First-principles data

Within HSE06@PBE, AgNbO3 (Pm-3m) is found to have a theoretical band gap of 3.36 eV. When AgNbO3 (phase not stated) is measured, the band gap is 2.86 eV.